Q: What does PBE0-D3(BJ)//ωB97X-D3(BJ) give for gas-phase AlH2⁺ production via e⁻ + AlH2(NH2) → AlH2⁺ + NH2 + 2e⁻ (remark: not checked against measurements)?
A: The 0 K thermochemical limit for the reaction is 11.67 eV.

Task: estimate the B2GP-PLYP-D3(BJ)//ωB97X-D3(BJ) result for H⁺ fragment ion production via e⁻ + PHF → PF + H⁺ + 2e⁻ in the gas phase (remark: not checked against measurements).
Answer: 0 K thermochemical limit for the reaction 16.57 eV